Computed values

compound & space group & theory & remark & ΔH$_{mix}$ relative to Ba$_2$AgSbO$_6$ (I4/m) and Sr$_2$AgSbO$_6$ (I4/m) [meV/atom] \\
\hline
tetragonal AgBaO$_6$SbSr & I$\bar{4}$ & TM & doubtful: the cell and its end members may not have kept one structure & 4.426 \\